Simulation summary

r2SCAN+rVV10 run on clean (110) surface of GaAs, reaction PH3(g) → PH2* + H* (dissociative adsorption; PH2 goes to the In atom and H to the As atom) at two bonded surface atoms (bare In and bare As), 1.35 nm² cell finished: P–In distance for the bond formed in the reaction, in the product = 2.52 Å, H–As distance for the bond formed in the reaction, in the product = 1.51 Å